DFT results

PET-OMat-S (machine-learned potential) predicts that ReWCr10 (P-1, no. 2) (+3% biaxial strain in the (001) plane) has an energy relative to the unstrained cell of 28.89 meV/atom and a mean in-plane stress, positive in tension of 12.07 GPa.
PET-OMat-S (machine-learned potential) predicts that PdCu2Li2 (R-3m, no. 166) (on the lattice of PdCu2Zn2) has a shear modulus (Hill average) of 17.65 GPa, a Young's modulus (Hill average) of 47.61 GPa, an elastic constant C11 of 105.9 GPa, an elastic constant C12 of 34.33 GPa, an elastic constant C13 of 21.29 GPa and an elastic constant C33 of 106.6 GPa.
optB86b-vdW gives Pd3CoPtNi7 (Pmm2) (on the lattice of Fe3CoPtNi7) a density of states within about 0.4 eV of the Fermi level of 1.379 states/eV per atom, a spin polarisation near the Fermi level of -56.97 % and a largest spin moment on one atom of 1.775 μB.
r²SCAN gives Al2Ti2O7 (C2/m) a hole mass (harmonic mean over directions) of 1.467 m_e.